Simulation summary

## ZnGaNO (space group Pca21), Ge substituting for Ga, 1 in 8
SOGGA results
remark: doubtful: it includes the strain energy of another functional's geometry
ΔE_sub: 1.2 eV

## Cu₃AsTe₄ (space group Fmm2)
r2SCAN results
V/N: 26 Å^3/atom

## Pt₅MgP (space group P4/mmm), Ag substitutional on Mg, sublattice concentration 1/4
PBEsol results
ΔE_sub: 3.0 eV

## IrCoSi₄ (space group P4/mmm), Pt substitutional on Ir, sublattice concentration 1/4
BLYP results
N(E) within ~0.4 eV of E_F: 0.299 states/eV per atom